Within DFT (r2SCAN), trigonal CsSb(PO₄)₂ (P-3) (T/K = 600) is found to have a frequency below which heat is carried in 100 nm grains (50%) of 80 cm-1 and a frequency below which heat is carried in 100 nm grains (90%) of 407 cm-1.
Within r2SCAN+U, MnCrAsO6 (P42nm) (at 300 K) is found to have a frequency below which heat is carried in 100 nm grains (50%) of 160 cm-1 and a frequency below which heat is carried in 100 nm grains (90%) of 322 cm-1.
norbergite-type Fe₃BO₆ (T/K = 300) was studied in r2SCAN+U, where its frequency below which heat is carried in 100 nm grains (50%) equals 97 cm-1 and its frequency below which heat is carried in 100 nm grains (90%) equals 236 cm-1.
GaSi23 (Pm-3n) (at 300 K) was studied in DFT (r2SCAN), where its frequency below which heat is carried in 100 nm grains (50%) equals 117 cm-1 and its frequency below which heat is carried in 100 nm grains (90%) equals 245 cm-1.
Within DFT (r2SCAN), CaTe2O5 (Pbcn) (at 300 K) is found to have a frequency below which heat is carried in 100 nm grains (50%) of 44 cm-1 and a frequency below which heat is carried in 100 nm grains (90%) of 247 cm-1.
Within DFT (r2SCAN), orthorhombic Cu₃Sn (Cmcm) (T/K = 300) is found to have a frequency below which heat is carried in 100 nm grains (50%) of 54 cm-1 and a frequency below which heat is carried in 100 nm grains (90%) of 152 cm-1.
Within r2SCAN+U, BiNiIrO6 (P42nm) (at 300 K) is found to have a frequency below which heat is carried in 100 nm grains (50%) of 80 cm-1 and a frequency below which heat is carried in 100 nm grains (90%) of 173 cm-1.
Within DFT (r2SCAN), Hf7ZrO16 (P-1) (at 300 K) is found to have a frequency below which heat is carried in 100 nm grains (50%) of 81 cm-1 and a frequency below which heat is carried in 100 nm grains (90%) of 363 cm-1.
chalcopyrite zinc silicon nitride (T/K = 300) was studied in DFT (r2SCAN), where its frequency below which heat is carried in 100 nm grains (50%) equals 114 cm-1 and its frequency below which heat is carried in 100 nm grains (90%) equals 365 cm-1.
rhombohedral thorium nitride fluoride (ThNF) (R-3m) (T/K = 300) was studied in DFT (r2SCAN), where its frequency below which heat is carried in 100 nm grains (50%) equals 88 cm-1 and its frequency below which heat is carried in 100 nm grains (90%) equals 229 cm-1.
monoclinic LiCaAlN₂ (P2₁/c) (T/K = 600) was studied in DFT (r2SCAN), where its frequency below which heat is carried in 100 nm grains (50%) equals 113 cm-1 and its frequency below which heat is carried in 100 nm grains (90%) equals 295 cm-1.
monoclinic Fe₃Ga₄ (C2/m) (T/K = 600) was studied in DFT (r2SCAN), where its frequency below which heat is carried in 100 nm grains (50%) equals 53 cm-1 and its frequency below which heat is carried in 100 nm grains (90%) equals 180 cm-1.
tetragonal Zn₃BeTe₄ (I-42m) (T/K = 300) was studied in r2SCAN+rVV10, where its frequency below which heat is carried in 100 nm grains (50%) equals 54 cm-1 and its frequency below which heat is carried in 100 nm grains (90%) equals 100 cm-1.
CaSc2Se4 (P2/m) (at 300 K) was studied in r2SCAN+rVV10, where its frequency below which heat is carried in 100 nm grains (50%) equals 83 cm-1 and its frequency below which heat is carried in 100 nm grains (90%) equals 176 cm-1.
Within DFT (r2SCAN), trigonal ytterbium oxysulfide (Yb₂O₂S) (P-3m1) (T/K = 600) is found to have a frequency below which heat is carried in 100 nm grains (50%) of 79 cm-1 and a frequency below which heat is carried in 100 nm grains (90%) of 157 cm-1.
orthorhombic tantalum oxytrifluoride (TaOF₃) (Cmcm) (T/K = 600) was studied in r2SCAN+rVV10, where its frequency below which heat is carried in 100 nm grains (50%) equals 90 cm-1 and its frequency below which heat is carried in 100 nm grains (90%) equals 790 cm-1.
orthorhombic GeSbSe (Pnna) (T/K = 300) was studied in r2SCAN+rVV10, where its frequency below which heat is carried in 100 nm grains (50%) equals 33 cm-1 and its frequency below which heat is carried in 100 nm grains (90%) equals 97 cm-1.
Within r2SCAN+rVV10, monoclinic Pa₂N₃Cl (C2/m) (T/K = 300) is found to have a frequency below which heat is carried in 100 nm grains (50%) of 66 cm-1 and a frequency below which heat is carried in 100 nm grains (90%) of 379 cm-1.
rhombohedral cobalt hexafluorozirconate (R-3) (T/K = 300) was studied in r2SCAN+U, where its frequency below which heat is carried in 100 nm grains (50%) equals 69 cm-1 and its frequency below which heat is carried in 100 nm grains (90%) equals 216 cm-1.
tetragonal V₄Co₅As₅ (I-4) (T/K = 300) was studied in DFT (r2SCAN), where its frequency below which heat is carried in 100 nm grains (50%) equals 100 cm-1 and its frequency below which heat is carried in 100 nm grains (90%) equals 216 cm-1.
Within r2SCAN+rVV10, rhombohedral HgGa₄As₄Se (R3m) (T/K = 600) is found to have a frequency below which heat is carried in 100 nm grains (50%) of 79 cm-1 and a frequency below which heat is carried in 100 nm grains (90%) of 151 cm-1.
Within r2SCAN+rVV10, monoclinic Mn₂PtSe₆ (C2/m) (T/K = 300) is found to have a frequency below which heat is carried in 100 nm grains (50%) of 66 cm-1 and a frequency below which heat is carried in 100 nm grains (90%) of 114 cm-1.
tetragonal lanthanum oxychloride (T/K = 300) was studied in DFT (r2SCAN), where its frequency below which heat is carried in 100 nm grains (50%) equals 92 cm-1 and its frequency below which heat is carried in 100 nm grains (90%) equals 352 cm-1.
tetragonal CrGeSbO₆ (P4₂nm) (T/K = 300) was studied in r2SCAN+U, where its frequency below which heat is carried in 100 nm grains (50%) equals 136 cm-1 and its frequency below which heat is carried in 100 nm grains (90%) equals 305 cm-1.
triclinic SrAg₂SnSeS₃ (P1) (T/K = 300) was studied in r2SCAN+rVV10, where its frequency below which heat is carried in 100 nm grains (50%) equals 31 cm-1 and its frequency below which heat is carried in 100 nm grains (90%) equals 111 cm-1.
Within DFT (r2SCAN), α-terbium sesquisulfide (T/K = 300) is found to have a frequency below which heat is carried in 100 nm grains (50%) of 64 cm-1 and a frequency below which heat is carried in 100 nm grains (90%) of 137 cm-1.
monoclinic Fe₃O₂(PO₄)₂ (P2₁/c) (T/K = 600) was studied in r2SCAN+U, where its frequency below which heat is carried in 100 nm grains (50%) equals 69 cm-1 and its frequency below which heat is carried in 100 nm grains (90%) equals 339 cm-1.
Ni3B7O13I (F-43c) (at 300 K) was studied in r2SCAN+U, where its frequency below which heat is carried in 100 nm grains (50%) equals 191 cm-1 and its frequency below which heat is carried in 100 nm grains (90%) equals 697 cm-1.
Within DFT (r2SCAN), tetragonal europium hydride chloride (EuHCl) (P4/nmm) (T/K = 600) is found to have a frequency below which heat is carried in 100 nm grains (50%) of 64 cm-1 and a frequency below which heat is carried in 100 nm grains (90%) of 115 cm-1.
BaGa2O4 (Ama2) (at 300 K) was studied in DFT (r2SCAN), where its frequency below which heat is carried in 100 nm grains (50%) equals 70 cm-1 and its frequency below which heat is carried in 100 nm grains (90%) equals 306 cm-1.
Within r2SCAN+rVV10, orthorhombic CsErSiS₄ (P2₁2₁2₁) (T/K = 600) is found to have a frequency below which heat is carried in 100 nm grains (50%) of 43 cm-1 and a frequency below which heat is carried in 100 nm grains (90%) of 173 cm-1.
tetragonal ordered ZnSn₀.₅Si₀.₅As₂ (I-4) (T/K = 300) was studied in DFT (r2SCAN), where its frequency below which heat is carried in 100 nm grains (50%) equals 62 cm-1 and its frequency below which heat is carried in 100 nm grains (90%) equals 139 cm-1.